Calculated properties

Calculations on Sc3AlGeO8 (space group Cm) with DFT-r2SCAN yield a mean distance from the Sc site to its first shell of neighbours of 2.051 Å.
Calculations on CaTiN2 (space group P4/nmm) with PET-MAD-S 1.6 (machine-learned potential) yield a formation energy of -1.67 eV/atom.
Calculations on RbSc2Cl7 (space group Cmmm) (+1.5% biaxial strain in the (001) plane) with DFT-HSE06 yield a calculated smallest direct gap of 3.878 eV.
Calculations on Ir2SOCl2 (space group Pm) with vdW-DF-C09 yield a highest zone-centre vibration of the computed cell of 540.5 cm⁻¹.
Calculations on Mg5Y3 (space group I4/mmm) with PET-OMAD-S (machine-learned potential) (remark: without LO-TO splitting) yield a highest zone-center phonon of 231 cm-1.
Calculations on ScAu5 (space group F-43m) (lattice fixed to that of YAu5) with HSEsol yield a calculated band gap of 0.00 eV.
Calculations on CaGeF6 (space group Fm-3m) (lattice fixed to that of CaTiF6) with PBE0-1/3 yield a calculated band gap of 10.28 eV.
Calculations on AgAlCOCl4 (space group P-1) with r2SCAN+D3(BJ) (remark: doubtful) yield an electron effective mass of 5.02 m_e.
Calculations on ordered Mg0.5Zn0.5O (space group P4/mmm) with PBEsol+D3 yield a volume of 9.4 Å³/atom.
Calculations on BaCd5 (space group P6/mmm) (lattice fixed to that of BaAg5) with DFT-r2SCAN yield a resistivity from phonons at 300 K (in the basal plane) of 18.82 μΩ cm, a resistivity from phonons at 300 K (along c) of 11.70 μΩ cm, an electron-phonon coupling constant λ of 0.385 and an electrons' mean free path at 300 K of 10.53 nm.
Calculations on Cu2TiSe3 (space group C2/m) with DFT-r2SCAN yield a volume of 19.5 Å³/atom.
Calculations on Mn2FeGa (space group P4/mmm) with HISS (remark: doubtful: it relaxed to a cell whose proportions differ from the given one's by over 8%) yield a density of states within about 0.2 eV of the Fermi level of 0.221 states/eV per atom, a spin polarisation near the Fermi level of 5.38 % and a largest spin moment on one atom of 4.289 μB.